Compound & Theory & Remark & Ballistic conductance per area (across the (0001) plane) [×10¹⁵ S/m²] & Ballistic conductance per area (across the (10-10) plane) [×10¹⁵ S/m²] & Ballistic conductance per area (across the (11-20) plane) [×10¹⁵ S/m²] & Ballistic conductance per area (across the (10-11) plane) [×10¹⁵ S/m²] & Ballistic conductance per area (mean over all planes) [×10¹⁵ S/m²] \\
\hline
L11 PtCu & TASK & not checked against measurements & 0.488 & 1.01 & 1.04 & 1.01 & 0.904 \\